Relaxed structures from a DFT study of interstitial B at the coincidence interface of Al3Sc(111) with Si-terminated 3C-SiC(111)

They can include metastable forms and reference structures, such as a clean host or a free molecule. Learned potentials proposed many of the starting structures, and made any amorphous part.

A slab (Al72BC52Sc24Si52, net moment 2 μB), relaxed in r2SCAN with the first 42 atoms held:
201
Lattice="11.5584 0 0 -5.7792 10.0099 0 0 0 35.03" pbc="T T F"
Si 0.038 0.011 13.966
Si 3.166 0.738 13.956
Si 6.247 1.494 13.966
Si 9.35 2.297 14.007
Si 0.934 3.042 13.97
Si 4.047 3.822 13.999
Si 7.133 4.646 13.97
Si -1.353 5.386 13.966
Si 1.764 6.127 13.999
Si 4.901 6.952 13.999
Si -3.546 7.731 13.956
Si -0.467 8.432 13.956
Si 2.645 9.213 13.97
C 1.39 1.29 14.541
C 4.519 2.018 14.539
C -3.136 5.917 14.541
C -0.034 6.62 14.539
C 6.227 8.263 14.539
C -2.209 8.97 14.476
C 0.899 9.693 14.541
C 9.83 0.523 14.655
C 7.574 2.768 14.655
C -0.912 3.6 14.655
C 2.263 4.312 14.652
C 5.369 5.163 14.652
C 3.079 7.427 14.652
Al 4.756 1.57 16.538
Al -0.542 6.639 16.538
Al 6.497 8.692 16.538
Al 1.865 1.313 16.568
Al 10.68 1.352 16.554
Al 7.867 1.618 16.554
Al -2.055 3.921 16.554
Sc 6.381 3.928 16.563
Sc 0.688 4.052 16.563
Al -3.393 6.317 16.568
Sc 3.642 8.921 16.563
Al 0.681 9.271 16.568
Al 3.391 4.073 16.657
Al 5.011 6.259 16.657
Al 2.309 6.569 16.657
Sc -2.209 8.97 16.673
B 5.346 5.118 5.574
Si 3.126 0.769 6.483
Si 6.239 1.524 6.474
Si 9.349 2.307 6.489
Si 0.907 3.069 6.489
Si 4.065 3.886 6.505
Si 7.056 4.625 6.505
Si -1.329 5.375 6.488
Si 1.791 6.147 6.476
Si 4.922 6.845 6.505
Si -3.544 7.685 6.476
Si -0.433 8.455 6.489
Si 2.695 9.217 6.483
Si 5.789 9.985 6.484
C 7.555 2.823 7.049
C 9.793 0.504 7.066
C 1.344 1.271 7.065
C 4.467 2.064 7.051
C -0.874 3.588 7.072
C 2.256 4.359 7.052
C -3.124 5.884 7.051
C 0.008 6.661 7.065
C 3.145 7.409 7.055
C 6.232 8.175 7.051
C -2.212 8.979 7.058
C 0.91 9.732 7.06
C 5.347 5.117 7.325
Si 9.797 0.502 8.97
Si 1.346 1.276 8.969
Si 4.463 2.049 8.969
Si 7.562 2.811 8.969
Si -0.878 3.586 8.973
Si 2.244 4.358 8.973
Si -3.113 5.887 8.97
Si 0.012 6.662 8.967
Si 3.137 7.42 8.974
Si 6.238 8.19 8.97
Si -2.211 8.973 8.96
Si 0.908 9.736 8.964
Si 5.346 5.116 9.104
C 4.908 0.245 9.557
C 8.022 1.013 9.569
C -0.433 1.792 9.576
C 2.682 2.564 9.573
C 5.795 3.305 9.621
C 8.895 4.089 9.574
C 0.459 4.868 9.574
C 3.558 5.636 9.629
C 6.685 6.407 9.621
C -1.772 7.17 9.558
C 1.359 7.938 9.57
C 4.465 8.711 9.575
C -3.991 9.486 9.559
Si 4.91 0.235 11.457
Si 8.024 1.012 11.471
Si -0.434 1.791 11.472
Si 2.688 2.557 11.475
Si 5.797 3.296 11.499
Si 8.898 4.087 11.473
Si 0.447 4.87 11.475
Si 3.558 5.637 11.509
Si 6.686 6.417 11.499
Si -1.775 7.173 11.457
Si 1.348 7.937 11.473
Si 4.472 8.72 11.475
Si -3.982 9.493 11.459
C 3.135 0.768 12.049
C -0.426 8.444 12.047
C 0.017 0.01 12.067
C 6.258 1.505 12.077
C 9.349 2.297 12.099
C 0.894 3.083 12.081
C 4.021 3.84 12.104
C 7.119 4.59 12.09
C -1.341 5.368 12.065
C 1.785 6.141 12.106
C 4.896 6.923 12.104
C -3.55 7.695 12.061
C 2.701 9.226 12.079
Al 0.628 2.307 18.894
Sc 3.477 2.301 18.897
Al 6.432 2.31 18.888
Sc 9.351 2.297 18.924
Al 7.925 4.748 18.894
Al -0.737 4.821 18.887
Sc 6.506 7.219 18.896
Sc 0.731 7.383 18.896
Al 2.163 9.848 18.893
Al 5.023 9.772 18.888
Al 2.08 4.807 18.961
Al 5.036 4.755 18.961
Al -2.154 7.299 18.951
Al 3.601 7.341 18.96
Al -3.682 9.76 18.951
Al -0.785 9.853 18.951
Sc 6.466 0.645 21.25
Sc -2.194 5.625 21.25
Sc 0.669 0.624 21.25
Al 3.559 0.628 21.293
Al 9.356 0.623 21.282
Al -0.757 3.137 21.283
Al 2.108 3.135 21.282
Al 5.006 3.127 21.29
Al 7.902 3.132 21.282
Al 0.686 5.648 21.291
Sc 3.574 5.634 21.268
Al 6.47 5.614 21.282
Al -3.642 8.125 21.292
Al -0.754 8.15 21.293
Al 5.03 8.128 21.292
Al 2.143 8.153 21.282
Al -0.763 1.461 23.643
Al 2.124 1.458 23.647
Al 5.019 1.464 23.647
Al 7.907 1.466 23.642
Al -2.201 3.966 23.643
Al 3.573 3.965 23.645
Al -3.644 6.467 23.648
Al -0.759 6.469 23.646
Al 2.129 6.471 23.646
Al 5.022 6.468 23.645
Al -5.094 8.97 23.646
Al 0.684 8.978 23.647
Sc 0.685 3.965 23.654
Sc 6.466 3.966 23.654
Sc -2.204 8.971 23.663
Sc 3.574 8.973 23.655
Sc 3.575 2.298 25.976
Sc 9.355 2.298 25.978
Sc 0.686 7.303 25.976
Sc 6.466 7.303 25.977
Al 0.685 2.327 26.053
Al 6.464 2.325 26.05
Al -0.735 4.787 26.05
Al 2.105 4.786 26.052
Al 5.045 4.786 26.051
Al 7.885 4.787 26.053
Al -2.204 7.331 26.054
Al 3.575 7.333 26.052
Al -3.625 9.791 26.054
Al -0.783 9.793 26.054
Al 2.155 9.791 26.053
Al 4.996 9.792 26.051
Sc 0.685 0.63 28.339
Sc 6.466 0.631 28.338
Sc -2.203 5.634 28.338
Sc 3.576 5.635 28.336
Al 3.576 0.604 28.503
Al 9.356 0.603 28.503
Al -0.734 3.145 28.502
Al 2.11 3.145 28.501
Al 5.043 3.146 28.5
Al 7.887 3.147 28.502
Al 0.689 5.609 28.502
Al 6.467 5.611 28.504
Al -3.625 8.149 28.502
Al 2.152 8.149 28.502
Al -0.78 8.152 28.5
Al 4.997 8.151 28.5

A slab (Al72BC52Sc24Si52, net moment 1 μB), relaxed in r2SCAN with the first 42 atoms held:
201
Lattice="11.5584 0 0 -5.7792 10.0099 0 0 0 35.03" pbc="T T F"
Si 0.038 0.011 13.966
Si 3.166 0.738 13.956
Si 6.247 1.494 13.966
Si 9.35 2.297 14.007
Si 0.934 3.042 13.97
Si 4.047 3.822 13.999
Si 7.133 4.646 13.97
Si -1.353 5.386 13.966
Si 1.764 6.127 13.999
Si 4.901 6.952 13.999
Si -3.546 7.731 13.956
Si -0.467 8.432 13.956
Si 2.645 9.213 13.97
C 1.39 1.29 14.541
C 4.519 2.018 14.539
C -3.136 5.917 14.541
C -0.034 6.62 14.539
C 6.227 8.263 14.539
C -2.209 8.97 14.476
C 0.899 9.693 14.541
C 9.83 0.523 14.655
C 7.574 2.768 14.655
C -0.912 3.6 14.655
C 2.263 4.312 14.652
C 5.369 5.163 14.652
C 3.079 7.427 14.652
Al 4.756 1.57 16.538
Al -0.542 6.639 16.538
Al 6.497 8.692 16.538
Al 1.865 1.313 16.568
Al 10.68 1.352 16.554
Al 7.867 1.618 16.554
Al -2.055 3.921 16.554
Sc 6.381 3.928 16.563
Sc 0.688 4.052 16.563
Al -3.393 6.317 16.568
Sc 3.642 8.921 16.563
Al 0.681 9.271 16.568
Al 3.391 4.073 16.657
Al 5.011 6.259 16.657
Al 2.309 6.569 16.657
Sc -2.209 8.97 16.673
Si 3.124 0.758 6.498
Si 6.238 1.525 6.497
Si 9.356 2.296 6.506
Si 0.903 3.071 6.503
Si 4.009 3.841 6.501
Si 7.128 4.599 6.502
Si -1.32 5.377 6.503
Si 1.789 6.153 6.501
Si 4.908 6.91 6.5
Si -3.543 7.683 6.499
Si -0.434 8.456 6.501
Si 2.686 9.226 6.498
Si -5.762 9.995 6.501
C 9.798 0.501 7.078
C 1.346 1.277 7.077
C 4.457 2.045 7.073
C 7.576 2.803 7.077
C -0.875 3.586 7.082
C 2.233 4.359 7.08
C 5.351 5.114 7.079
C -3.101 5.888 7.077
C 0.011 6.665 7.079
C 3.132 7.429 7.077
C 6.238 8.199 7.076
C -2.212 8.973 7.072
C 0.904 9.736 7.073
Si 9.798 0.502 8.98
Si 1.347 1.278 8.979
Si 4.459 2.041 8.976
Si 7.572 2.804 8.979
Si -0.878 3.586 8.982
Si 2.235 4.358 8.983
Si 5.348 5.115 8.982
Si -3.103 5.889 8.979
Si 0.012 6.664 8.98
Si 3.133 7.429 8.98
Si 6.239 8.201 8.978
Si -2.21 8.972 8.973
Si 0.907 9.736 8.976
C 4.908 0.243 9.569
C 8.023 1.008 9.582
C -0.432 1.793 9.583
C 2.68 2.564 9.582
C 5.793 3.318 9.584
C 8.898 4.089 9.583
C 0.456 4.87 9.586
C 3.573 5.633 9.59
C 6.675 6.399 9.584
C -1.769 7.172 9.571
C 1.357 7.94 9.583
C 4.465 8.714 9.584
C -3.988 9.489 9.571
Si 4.91 0.235 11.464
Si 8.024 1.012 11.477
Si -0.434 1.792 11.477
Si 2.688 2.557 11.479
Si 5.795 3.31 11.48
Si 8.9 4.087 11.478
Si 0.447 4.87 11.481
Si 3.571 5.634 11.489
Si 6.677 6.408 11.48
Si -1.775 7.174 11.465
Si 1.348 7.937 11.479
Si 4.471 8.721 11.48
Si -3.982 9.493 11.465
C 0.017 0.01 12.07
C 3.135 0.768 12.054
C 6.256 1.513 12.07
C 9.35 2.297 12.102
C 0.894 3.083 12.084
C 4.023 3.842 12.098
C 7.117 4.591 12.084
C -1.341 5.369 12.07
C 1.793 6.138 12.099
C 4.897 6.921 12.099
C -3.556 7.689 12.055
C -0.426 8.444 12.054
C 2.701 9.226 12.084
Al 0.628 2.31 18.895
Sc 3.478 2.301 18.893
Al 6.431 2.311 18.886
Sc 9.35 2.298 18.92
Al 7.926 4.749 18.892
Al -0.736 4.821 18.887
Sc 6.506 7.22 18.904
Sc 0.732 7.385 18.892
Al 2.163 9.848 18.892
Al 5.023 9.773 18.887
Al -0.786 9.853 18.949
Al 2.078 4.806 18.962
Al 5.035 4.756 18.961
Al -2.154 7.299 18.95
Al 3.601 7.341 18.96
Al -3.682 9.761 18.95
Sc 6.466 0.646 21.247
Sc 0.669 0.622 21.252
Al 3.558 0.628 21.288
Al 9.356 0.622 21.277
Al -0.754 3.14 21.271
Al 2.105 3.137 21.271
Al 5.006 3.13 21.286
Al 7.901 3.135 21.277
Sc -2.196 5.627 21.25
Al 0.686 5.646 21.28
Sc 3.576 5.636 21.27
Al 6.469 5.621 21.291
Al -3.647 8.123 21.303
Al 5.034 8.126 21.302
Al -0.756 8.151 21.288
Al 2.144 8.154 21.277
Al -0.76 1.463 23.632
Al 2.121 1.46 23.636
Al 5.018 1.466 23.636
Al 7.908 1.469 23.631
Al -2.201 3.97 23.632
Sc 0.685 3.967 23.649
Al 3.572 3.97 23.635
Al -0.761 6.468 23.635
Al 2.131 6.47 23.636
Al 0.684 8.977 23.636
Sc 6.466 3.965 23.653
Al -3.657 6.476 23.673
Al 5.034 6.476 23.671
Al -5.095 8.957 23.672
Sc -2.203 8.973 23.662
Sc 3.572 8.975 23.654
Sc 3.567 2.303 25.937
Sc 9.362 2.305 25.938
Sc 0.686 7.296 25.938
Al 6.465 2.333 26.05
Al 5.022 4.779 26.036
Al 7.909 4.778 26.039
Al -2.183 7.317 26.04
Al 3.556 7.318 26.038
Al -3.628 9.816 26.04
Al 5 9.818 26.038
Al 0.686 2.325 26.06
Al -0.735 4.789 26.057
Al 2.11 4.789 26.059
Sc 6.466 7.305 26.143
Al -0.789 9.79 26.053
Al 2.161 9.789 26.052
Sc 6.469 0.632 28.317
Sc 0.687 0.568 28.371
Sc -2.256 5.666 28.368
Sc 3.635 5.67 28.371
Al 3.606 0.7 28.501
Al 9.331 0.704 28.501
Al 4.974 3.074 28.498
Al 7.961 3.076 28.497
Al -0.718 3.154 28.486
Al 2.098 3.156 28.481
Al 6.469 5.257 28.474
Al 0.692 5.594 28.483
Al -0.684 8.129 28.496
Al 2.056 8.125 28.501
Al -3.323 8.325 28.468
Al 4.692 8.331 28.474
B 6.462 7.303 28.802

A slab (Al72BC52Sc24Si52, net moment 1 μB), relaxed in r2SCAN with the first 42 atoms held:
201
Lattice="11.5584 0 0 -5.7792 10.0099 0 0 0 35.03" pbc="T T F"
Si 0.038 0.011 13.966
Si 3.166 0.738 13.956
Si 6.247 1.494 13.966
Si 9.35 2.297 14.007
Si 0.934 3.042 13.97
Si 4.047 3.822 13.999
Si 7.133 4.646 13.97
Si -1.353 5.386 13.966
Si 1.764 6.127 13.999
Si 4.901 6.952 13.999
Si -3.546 7.731 13.956
Si -0.467 8.432 13.956
Si 2.645 9.213 13.97
C 1.39 1.29 14.541
C 4.519 2.018 14.539
C -3.136 5.917 14.541
C -0.034 6.62 14.539
C 6.227 8.263 14.539
C -2.209 8.97 14.476
C 0.899 9.693 14.541
C 9.83 0.523 14.655
C 7.574 2.768 14.655
C -0.912 3.6 14.655
C 2.263 4.312 14.652
C 5.369 5.163 14.652
C 3.079 7.427 14.652
Al 4.756 1.57 16.538
Al -0.542 6.639 16.538
Al 6.497 8.692 16.538
Al 1.865 1.313 16.568
Al 10.68 1.352 16.554
Al 7.867 1.618 16.554
Al -2.055 3.921 16.554
Sc 6.381 3.928 16.563
Sc 0.688 4.052 16.563
Al -3.393 6.317 16.568
Sc 3.642 8.921 16.563
Al 0.681 9.271 16.568
Al 3.391 4.073 16.657
Al 5.011 6.259 16.657
Al 2.309 6.569 16.657
Sc -2.209 8.97 16.673
Si 3.124 0.758 6.498
Si 6.238 1.525 6.498
Si 9.356 2.296 6.506
Si 0.903 3.071 6.504
Si 4.009 3.841 6.501
Si 7.128 4.599 6.502
Si -1.32 5.377 6.503
Si 1.788 6.153 6.502
Si 4.908 6.91 6.501
Si -3.543 7.683 6.499
Si -0.435 8.456 6.501
Si 2.686 9.226 6.498
Si -5.762 9.995 6.502
C 9.798 0.501 7.078
C 1.346 1.277 7.077
C 4.457 2.045 7.073
C 7.576 2.803 7.078
C -0.875 3.586 7.082
C 2.233 4.359 7.081
C 5.351 5.114 7.08
C -3.102 5.888 7.077
C 0.011 6.665 7.079
C 3.132 7.429 7.077
C 6.238 8.199 7.076
C -2.212 8.973 7.072
C 0.904 9.736 7.073
Si 9.798 0.502 8.98
Si 1.347 1.278 8.979
Si 4.459 2.041 8.976
Si 7.572 2.804 8.979
Si -0.878 3.586 8.982
Si 2.235 4.358 8.983
Si 5.348 5.115 8.982
Si -3.103 5.889 8.98
Si 0.012 6.664 8.98
Si 3.133 7.429 8.981
Si 6.239 8.201 8.978
Si -2.21 8.972 8.973
Si 0.906 9.736 8.977
C 4.908 0.243 9.569
C 8.023 1.008 9.582
C -0.433 1.793 9.583
C 2.68 2.564 9.582
C 5.793 3.318 9.584
C 8.898 4.089 9.583
C 0.456 4.87 9.586
C 3.573 5.633 9.59
C 6.675 6.399 9.584
C -1.769 7.172 9.572
C 1.357 7.94 9.583
C 4.465 8.714 9.584
C -3.988 9.489 9.571
Si 4.91 0.235 11.464
Si 8.024 1.012 11.477
Si -0.434 1.792 11.477
Si 2.688 2.557 11.479
Si 5.795 3.309 11.48
Si 8.9 4.087 11.478
Si 0.447 4.87 11.481
Si 3.571 5.634 11.489
Si 6.677 6.408 11.48
Si -1.775 7.174 11.465
Si 1.348 7.937 11.479
Si 4.471 8.721 11.48
Si -3.982 9.493 11.465
C 0.017 0.01 12.07
C 3.135 0.768 12.054
C 6.256 1.513 12.07
C 9.35 2.297 12.102
C 0.894 3.083 12.084
C 4.023 3.842 12.098
C 7.117 4.591 12.084
C -1.341 5.369 12.07
C 1.793 6.138 12.099
C 4.897 6.921 12.099
C -3.556 7.689 12.055
C -0.426 8.444 12.054
C 2.701 9.226 12.084
Al 0.629 2.309 18.897
Sc 3.478 2.302 18.894
Al 6.432 2.312 18.886
Sc 9.351 2.298 18.923
Al 7.927 4.749 18.893
Al -0.735 4.821 18.889
Sc 6.506 7.219 18.903
Al -2.153 7.297 18.948
Sc 0.733 7.384 18.892
Al -3.683 9.762 18.949
Al 2.164 9.848 18.89
Al 5.023 9.773 18.888
Al -0.784 9.854 18.944
Al 2.078 4.805 18.963
Al 5.035 4.755 18.961
Al 3.601 7.34 18.961
Sc 6.466 0.646 21.244
Sc 0.67 0.618 21.256
Al 3.559 0.631 21.277
Al 9.357 0.621 21.278
Al -0.757 3.137 21.278
Al 2.103 3.138 21.275
Al 5.006 3.133 21.286
Al 7.901 3.136 21.278
Sc -2.199 5.628 21.254
Al 0.686 5.643 21.283
Sc 3.579 5.638 21.275
Al 6.47 5.621 21.293
Al -3.649 8.121 21.296
Al -0.753 8.15 21.277
Al 5.034 8.125 21.304
Al 2.147 8.15 21.277
Al -0.763 1.453 23.639
Al 2.124 1.46 23.632
Al 5.019 1.473 23.629
Al 7.904 1.465 23.628
Al -2.21 3.97 23.638
Al 3.565 3.974 23.643
Al -0.758 6.47 23.631
Al 2.132 6.46 23.645
Sc -2.193 8.979 23.623
Al 0.691 8.974 23.629
Sc 0.673 3.959 23.657
Sc 6.462 3.969 23.651
Al -3.657 6.48 23.683
Al 5.041 6.479 23.689
Al -5.09 8.954 23.683
Sc 3.574 8.967 23.652
Sc 3.563 2.305 25.947
Sc 9.347 2.294 25.936
Sc 0.684 7.291 25.948
Al 6.456 2.339 26.047
Al 2.065 4.762 26.045
Al 5.009 4.786 26.048
Al 7.877 4.777 26.05
Al 3.556 7.301 26.049
Al -2.186 7.373 26.02
Al -3.58 9.784 26.02
Al -0.753 9.81 25.989
Al 2.162 9.777 26.047
Al 4.984 9.789 26.049
Al 0.671 2.283 26.072
Al -0.779 4.795 26.069
Sc 6.505 7.325 26.178
B -3.202 8.395 27.839
Sc 0.724 0.423 28.349
Sc 6.449 0.619 28.305
Sc 3.495 5.588 28.349
Sc -2.362 5.769 28.347
Al 3.59 0.509 28.389
Al -0.855 8.209 28.383
Al 9.32 0.669 28.476
Al -0.756 3.131 28.477
Al 2.056 3.053 28.494
Al 4.948 3.061 28.481
Al 7.927 3.081 28.472
Al 6.384 5.292 28.521
Al 0.582 5.606 28.495
Al 2.033 8.107 28.482
Al 4.684 8.236 28.521
Al 7.063 7.647 29.341

A slab (Al72BC52Sc24Si52), relaxed in r2SCAN with the first 42 atoms held:
201
Lattice="11.5584 0 0 -5.7792 10.0099 0 0 0 35.03" pbc="T T F"
Si 0.038 0.011 13.966
Si 3.166 0.738 13.956
Si 6.247 1.494 13.966
Si 9.35 2.297 14.007
Si 0.934 3.042 13.97
Si 4.047 3.822 13.999
Si 7.133 4.646 13.97
Si -1.353 5.386 13.966
Si 1.764 6.127 13.999
Si 4.901 6.952 13.999
Si -3.546 7.731 13.956
Si -0.467 8.432 13.956
Si 2.645 9.213 13.97
C 1.39 1.29 14.541
C 4.519 2.018 14.539
C -3.136 5.917 14.541
C -0.034 6.62 14.539
C 6.227 8.263 14.539
C -2.209 8.97 14.476
C 0.899 9.693 14.541
C 9.83 0.523 14.655
C 7.574 2.768 14.655
C -0.912 3.6 14.655
C 2.263 4.312 14.652
C 5.369 5.163 14.652
C 3.079 7.427 14.652
Al 4.756 1.57 16.538
Al -0.542 6.639 16.538
Al 6.497 8.692 16.538
Al 1.865 1.313 16.568
Al 10.68 1.352 16.554
Al 7.867 1.618 16.554
Al -2.055 3.921 16.554
Sc 6.381 3.928 16.563
Sc 0.688 4.052 16.563
Al -3.393 6.317 16.568
Sc 3.642 8.921 16.563
Al 0.681 9.271 16.568
Al 3.391 4.073 16.657
Al 5.011 6.259 16.657
Al 2.309 6.569 16.657
Sc -2.209 8.97 16.673
B 0.459 4.871 5.227
Si 3.125 0.77 6.473
Si 6.237 1.526 6.498
Si 0.874 3.191 6.458
Si 7.134 4.594 6.479
Si -1.206 5.345 6.455
Si 1.707 6.068 6.455
Si 4.901 6.904 6.465
Si -3.532 7.68 6.463
Si 2.678 9.225 6.475
Si -5.765 10.007 6.467
Si 9.374 2.319 6.567
Si 3.984 3.853 6.564
Si -0.426 8.425 6.56
C 1.337 1.322 7.002
C -3.059 5.873 6.999
C 3.098 7.402 6.999
C 6.239 8.2 7.042
C 9.796 0.501 7.063
C 4.456 2.05 7.068
C 7.577 2.804 7.074
C 5.355 5.117 7.068
C -2.212 8.976 7.054
C 0.901 9.734 7.067
C -0.888 3.572 7.186
C 2.254 4.353 7.187
C 0.009 6.679 7.183
Si 1.341 1.298 8.943
Si -3.083 5.883 8.942
Si 3.117 7.415 8.945
Si 6.239 8.202 8.947
Si 9.799 0.5 8.971
Si 4.456 2.042 8.977
Si 7.573 2.807 8.981
Si -0.882 3.581 9.033
Si 2.241 4.355 9.035
Si 5.35 5.119 8.975
Si 0.011 6.668 9.031
Si -2.213 8.973 8.962
Si 0.908 9.734 8.977
C -3.994 9.501 9.542
C 4.907 0.242 9.564
C 8.024 1.009 9.578
C -0.431 1.784 9.591
C 2.68 2.556 9.594
C 5.792 3.32 9.581
C 8.892 4.093 9.594
C 0.456 4.869 9.627
C 3.579 5.64 9.599
C 6.688 6.4 9.555
C -1.777 7.176 9.578
C 1.363 7.943 9.593
C 4.459 8.704 9.555
Si -3.986 9.498 11.449
Si 4.91 0.234 11.462
Si 8.026 1.013 11.475
Si -0.432 1.784 11.48
Si 2.687 2.549 11.484
Si 5.793 3.311 11.478
Si 8.893 4.092 11.482
Si 0.446 4.87 11.502
Si 3.577 5.64 11.492
Si 6.683 6.41 11.465
Si -1.783 7.176 11.467
Si 1.355 7.94 11.484
Si 4.47 8.715 11.465
C 0.015 0.004 12.066
C 3.134 0.763 12.054
C 6.256 1.513 12.068
C 9.349 2.298 12.102
C 0.894 3.079 12.091
C 4.022 3.842 12.098
C 7.114 4.594 12.084
C -1.345 5.371 12.077
C 1.798 6.141 12.106
C 4.902 6.923 12.094
C -3.56 7.695 12.05
C -0.425 8.444 12.053
C 2.705 9.228 12.084
Al 0.628 2.307 18.893
Sc 3.477 2.301 18.897
Al 6.431 2.31 18.889
Sc 9.351 2.298 18.925
Al 7.925 4.748 18.894
Al -0.738 4.821 18.887
Sc 6.506 7.219 18.896
Sc 0.731 7.384 18.896
Al 2.163 9.848 18.893
Al 5.023 9.772 18.887
Al 2.08 4.807 18.961
Al 5.036 4.755 18.961
Al -2.154 7.299 18.951
Al 3.601 7.341 18.961
Al -3.682 9.76 18.95
Al -0.785 9.853 18.951
Sc 0.668 0.624 21.25
Sc 6.466 0.645 21.25
Sc -2.194 5.625 21.25
Al 3.558 0.628 21.293
Al 9.355 0.623 21.282
Al -0.757 3.137 21.283
Al 2.107 3.135 21.282
Al 5.006 3.127 21.29
Al 7.902 3.132 21.282
Al 0.686 5.648 21.291
Sc 3.573 5.634 21.268
Al 6.47 5.614 21.282
Al -3.642 8.125 21.293
Al -0.754 8.15 21.293
Al 5.03 8.128 21.292
Al 2.142 8.153 21.282
Al -0.763 1.461 23.643
Al 2.123 1.459 23.647
Al 5.019 1.464 23.647
Al 7.907 1.467 23.642
Al -2.202 3.966 23.643
Al 3.573 3.965 23.645
Al -3.644 6.467 23.648
Al -0.76 6.469 23.646
Al 2.129 6.471 23.646
Al 5.022 6.468 23.645
Al -5.094 8.97 23.646
Al 0.684 8.978 23.647
Sc 0.684 3.965 23.655
Sc 6.466 3.966 23.654
Sc -2.205 8.972 23.663
Sc 3.574 8.973 23.655
Sc 3.574 2.298 25.976
Sc 9.354 2.298 25.978
Sc 0.685 7.304 25.976
Sc 6.465 7.303 25.977
Al 0.685 2.327 26.053
Al 6.464 2.325 26.05
Al -0.735 4.787 26.05
Al 2.105 4.786 26.052
Al 5.045 4.786 26.051
Al 7.885 4.787 26.053
Al -2.204 7.331 26.055
Al 3.574 7.333 26.052
Al -3.625 9.791 26.054
Al -0.783 9.793 26.054
Al 2.155 9.791 26.053
Al 4.996 9.792 26.051
Sc 0.685 0.631 28.339
Sc 6.466 0.631 28.338
Sc -2.204 5.634 28.338
Sc 3.576 5.635 28.336
Al 3.576 0.605 28.503
Al 9.356 0.603 28.503
Al -0.735 3.145 28.502
Al 2.109 3.146 28.501
Al 5.043 3.146 28.5
Al 7.887 3.147 28.502
Al 0.689 5.609 28.502
Al 6.467 5.611 28.504
Al -3.625 8.149 28.502
Al 2.152 8.149 28.502
Al -0.781 8.152 28.5
Al 4.997 8.151 28.5
